First-principles data

With r2SCAN meta-GGA, we obtain for rhombohedral ordered GaTe0.5S0.5 (No. 160) a density of states within about 0.2 eV of the Fermi energy of 0.221 states/eV per atom and a Fermi velocity averaged over the Fermi surface of 7.215 10⁵ m/s. Calculations on monoclinic ThLi2GeSe2S2 (No. 10) with DFT (PBEsol) yield a harmonic average of the effective mass of holes over crystal directions of 0.317 m0, a Voigt–Reuss–Hill shear modulus of 25.07 GPa, a VRH-averaged elastic modulus E of 63.47 GPa, a maximum phonon frequency at Γ (simulation cell) of 310.7 cm^-1, a Poisson's ratio (Hill) of 0.266 and a polycrystalline longitudinal elastic wave velocity vl of 3.882 km s⁻¹. Calculations on triclinic CdZnMgS3 (No. 1) with HSE06 hybrid DFT yield a lowest zone-centre optic mode frequency (negative when imaginary) of 56.77 cm^-1. With r2SCAN meta-GGA, we obtain for orthorhombic AlGa2P3 (No. 36) an εs of 11.